Computed values

NiSrSO₆ [P312] (ε_biax = +1% in the (0001) plane) was studied in hybrid DFT (HSE06), where its strain along the (0001) plane normal equals -0.722 %.

Within DFT-PBEsol, AlCoU [P-62m] (ε_biax = +1.5% in the (0001) plane) is found to have a strain along the (0001) plane normal of -1.409 %.

CuAg₄Cl₅ [R3m] (ε_biax = +1.6% in the (0001) plane) was studied in hybrid DFT (HSE06), where its strain along the (0001) plane normal equals -1.798 %.

Ti3CoPt2Si3 [P3m1] (-2% biaxial strain in the (0001) plane) was studied in DFT (r2SCAN), where its strain along the (0001) plane normal equals 2.132 %.

Within DFT-PBEsol, CoNb₂ [P-3m1] (ε_biax = -3% in the (0001) plane) is found to have a strain along the (0001) plane normal of 3.456 %.

Within hybrid DFT (HSE06), Mg2ZnBN3 [P63/mmc] (-2.25% biaxial strain in the (0001) plane) is found to have a strain along the (0001) plane normal of 0.994 %.

Ba3NiO4 [R-3c] (+1% biaxial strain in the (0001) plane) was studied in DFT-PBEsol, where its strain along the (0001) plane normal equals -0.881 %.

Within DFT (r2SCAN), Nb6C5N [P-31m] (-1.5% biaxial strain in the (0001) plane) is found to have a strain along the (0001) plane normal of 0.993 %.

Hf6NO [P-3] (+1% biaxial strain in the (0001) plane) was studied in DFT (r2SCAN), where its strain along the (0001) plane normal equals -0.698 %.

Pt₃Ti₂ZrSi₃ [P3m1] (ε_biax = -2% in the (0001) plane) was studied in hybrid DFT (HSE06), where its strain along the (0001) plane normal equals 1.613 %.

PbS [P63mc] (+2% biaxial strain in the (0001) plane) was studied in r²SCAN+rVV10, where its strain along the (0001) plane normal equals -3.045 %.

TaHf₂Se₆ [R-3] (ε_biax = +1.6% in the (0001) plane) was studied in r²SCAN+D3(BJ), where its strain along the (0001) plane normal equals -0.716 %.

Al₂In₂STe₃ [P3m1] (ε_biax = -1% in the (0001) plane) was studied in HSE06+D3, where its strain along the (0001) plane normal equals 0.554 %.

Within rVV10, Sn₂VTiS₈ [P-3m1] (ε_biax = -3.6% in the (0001) plane) is found to have a strain along the (0001) plane normal of 2.804 %.

Within r²SCAN+D3(BJ), Pt₄NbSe₈Te₂ [P3m1] (ε_biax = +1.6% in the (0001) plane) is found to have a strain along the (0001) plane normal of -3.019 %.

Within r²SCAN+rVV10, SnTe2 [P63mc] (-1% biaxial strain in the (0001) plane) is found to have a strain along the (0001) plane normal of 1.877 %.